First-principles data

Within MS-B86bl, a neutral Pd-on-As antisite (Pd_As) (4-fold site) in Pd4Sr2PAs3 in P-4m2 (40 atoms per supercell) is found to have an average DOS within approximately ±0.4 eV of the Fermi level of 0.519 states/eV per atom. A Cd dopant on a Ti site (Cd_Ti) in CoTiSi in P-62m (1 of 9 replaced) was studied in r²SCAN+SOC (remark: doubtful: the average over energy may be far from the value at the Fermi level itself, and can even change the other way), where its average DOS within approximately ±0.4 eV of the Fermi level equals 0.646 states/eV per atom. Within PBEsol, Al2Mg5Ba in Immm is found to have an average DOS within approximately ±0.4 eV of the Fermi level of 0.437 states/eV per atom, a Voigt–Reuss–Hill shear modulus of 24.26 GPa, a VRH Young's modulus of 59.73 GPa and a Hill-averaged Poisson ratio of 0.231. Cr substituting for Ti (site 1 of 2) in HfTi2NbN4 in P4mm (1 in 8) was studied in PBEsol, where its average DOS within approximately ±0.4 eV of the Fermi level equals 0.442 states/eV per atom, its spin polarization near EF equals 3.94 % and its largest local spin magnetic moment μ_spin equals 1.712 μB. Within HSE12s, Fe substituting for Cu in YZrCu4Si4 in P4/mmm (6.25% Fe) is found to have an average DOS within approximately ±0.4 eV of the Fermi level of 0.181 states/eV per atom, a spin polarization near EF of -6.64 %, a net spin magnetisation per cell of 1.999 μB and a largest local spin magnetic moment μ_spin of 2.491 μB. Within BEEF-vdW, a Bi dopant on a Si site (Bi_Si) in Ti2WC2Si in P63/mmc (1 of 8 replaced) is found to have an average DOS within approximately ±0.4 eV of the Fermi level of 0.489 states/eV per atom. A neutral Ba vacancy (V_Ba) in PdCa3Ba in Pm-3m (40 atoms per supercell) was studied in v2-sregTM, where its average DOS within approximately ±0.4 eV of the Fermi level equals 0.909 states/eV per atom. Within r²SCAN+SOC, Cl substituting for Se in Ag3AsSe4 in P-43m (1 in 16) is found to have an average DOS within approximately ±0.4 eV of the Fermi level of 0.347 states/eV per atom. Within PBEsol, a Ti dopant on a Zr site (Ti_Zr) (site 3 of 3) in Zr5HfP6 in C2/m (1 of 15 replaced) is found to have an average DOS within approximately ±0.4 eV of the Fermi level of 0.510 states/eV per atom. Within HSE06, a vanadium dopant on a Cr site (site 1 of 2) in Cr3C2 in Cmcm (1 of 18 replaced) is found to have an average DOS within approximately ±0.4 eV of the Fermi level of 0.479 states/eV per atom. Within r²SCAN+rVV10, substitutional Sn (Sn_Pt) in face-centered cubic Pt (1 of 27 replaced) is found to have an average DOS within approximately ±0.4 eV of the Fermi level of 1.265 states/eV per atom. Within AM05, a Hf dopant on a Sc site (Hf_Sc) in Rh2Sc3Mg3 in P-62m (1 of 9 replaced) is found to have an average DOS within approximately ±0.4 eV of the Fermi level of 0.735 states/eV per atom. Within r²SCAN, a Zr dopant on a La site (Zr_La) (next to 4 Ag, 6 La and 4 Mg) in AgLa3Mg2 in C2/m (1 of 12 replaced) is found to have an average DOS within approximately ±0.4 eV of the Fermi level of 0.996 states/eV per atom. A neutral Rh vacancy (Vac_Rh) in CoRhV6 in Pm-3 (32 atoms per supercell) was studied in PBEsol, where its average DOS within approximately ±0.4 eV of the Fermi level equals 1.130 states/eV per atom. Within HSE06, a neutral Ni vacancy (V_Ni) in NiMo7 in Im-3m (32 atoms per supercell) (remark: doubtful: the average over energy may be far from the value at the Fermi level itself, and can even change the other way) is found to have an average DOS within approximately ±0.4 eV of the Fermi level of 0.612 states/eV per atom. A Cr dopant on a Mo site (Cr_Mo) (site 4 of 5) in Mo5NbTi in Fmm2 (doped with 5% chromium) was studied in HLE17, where its average DOS within approximately ±0.4 eV of the Fermi level equals 0.952 states/eV per atom. W7V in P4/mmm was studied in optB88-vdW, where its average DOS within approximately ±0.4 eV of the Fermi level equals 0.440 states/eV per atom. Within HSE06, VNbGe2Sb2 in P4mm is found to have an average DOS within approximately ±0.4 eV of the Fermi level of 0.190 states/eV per atom. Within r²SCAN, a B dopant on an O site (B_O) in In2Ba4O in P21/m (1 of 4 replaced) is found to have an average DOS within approximately ±0.4 eV of the Fermi level of 0.732 states/eV per atom. Within r²SCAN, MoRu3Ge4 in R3 is found to have an average DOS within approximately ±0.4 eV of the Fermi level of 0.602 states/eV per atom. A Sc dopant on a vanadium site (Sc_V) in A15 AuV3 (1 of 24 replaced) was studied in r²SCAN+SOC, where its average DOS within approximately ±0.4 eV of the Fermi level equals 1.272 states/eV per atom. A neutral N vacancy (V_N) (4-fold site) in AlIn5N2As4 in P3m1 (36 atoms per supercell) was studied in r²SCAN, where its average DOS within approximately ±0.4 eV of the Fermi level equals 0.152 states/eV per atom. O substituting for C (next to 6 Zr) in Hf3Zr3C2N4 in P3m1 (1 in 6) was studied in r²SCAN, where its average DOS within approximately ±0.4 eV of the Fermi level equals 0.260 states/eV per atom. Co substituting for Ni (site 3 of 5) in FePtNi5 in R3m (20% Co) was studied in r²SCAN, where its average DOS within approximately ±0.4 eV of the Fermi level equals 0.986 states/eV per atom, its spin polarization near EF equals -70.96 %, its net spin magnetisation per cell equals 7.869 μB and its largest local spin magnetic moment μ_spin equals 2.914 μB.